DFT results

| compound | system | method | remark | shortest adsorbate–surface F–Al distance [Å] |
|---|---|---|---|---|
| MoF6 adsorbed on bare Al(111) | coverage 0.91 per nm², intact | rev-vdW-DF2 | at best metastable, as a reacted form is lower in r2SCAN+rVV10 | 1.81 |